DFT results

Co5CuLi8KSi5O20 [Pc] by r2SCAN+U → formation enthalpy -2.33 eV atom⁻¹
scheelite-type LaAsO4 by DFT-HSE06 → formation enthalpy -2.48 eV atom⁻¹; vs observed: LaAsO4 (P21/c): formation enthalpy = -1556.9 kJ/mol (298 K)
Zr2PbGeO8 [I-42m] by DFT-r2SCAN → formation enthalpy -2.53 eV atom⁻¹
Al3Ni2Si [P-3m1] by DFT-r2SCAN → formation enthalpy -0.33 eV atom⁻¹